AlGaNAs in Pmm2, No. 25 by DFT-r2SCAN -> electronic density of states near the Fermi level (within about 0.4 eV) 0.121 states/eV per atom